First-principles data

| compound | symmetry | case | theory | lowest optical phonon at the zone centre (negative if imaginary) [cm⁻¹] |
|---|---|---|---|---|
| tetragonal yttrium lead tantalum oxide YPb2TaO6 | P4/mmm | - | GGA-PBE | -247.8 |
| tetragonal potassium copper hydride KCuH3 | I4/mcm | (001) biaxial strain, ε∥ = +3%, ε⊥ = 0 | GGA-PBE | -387.7 |
| trigonal ordered Cd0.5Zn0.5Te | P3m1 | uniaxially strained by +1.5% along [11-20] | GGA-PBEsol | 32.44 |
| NaTlSb2Se4 | C2/m | -1% uniaxial strain along [001] | SevenNet-0 (machine-learned potential) | 31.57 |
| Ga6P4SbAs | Cm | on the lattice of In6P4SbAs | r²SCAN | 74.50 |
| SnGeO2 | P4/nmm | +3% uniaxial strain along [110] | rev-vdW-DF2 | -102.2 |
| rock-salt LuBi | Fm-3m | +1.6% uniaxial strain along [111], other dimensions held | GGA-PBEsol | 116.0 |
| Cu2AgZn | Fm-3m | - | GGA-PBE | 133.2 |
| monoclinic VCr2As2I2 | C2/m | - | MACE-MPA-0 (machine-learned potential) | 62.07 |
| β-quartz SiO2 | - | - | non-SCC DFTB (tight binding) | -52.46 |
| tetragonal silver boride Ag2B | P42/mnm | - | PET-MAD-S 1.6 (machine-learned potential) | 29.10 |
| orthorhombic titanium silicide TiSi | Cmmm | biaxial ε∥ = +3%, (001) plane | DFT-LDA | 139.0 |